Computed values

[r2SCAN meta-GGA] Eu2As6O11 (P1): volume per atom = 15.5 Å³/atom
[r2SCAN meta-GGA] PbTcO4 (P21/c): volume per atom = 15.2 Å³/atom
[r²SCAN+U] orthorhombic AgCr3O9 (C2221): volume per atom = 15.1 Å³/atom
[r²SCAN+rVV10] monoclinic UAs2O6 (C2/m): volume per atom = 13.6 Å³/atom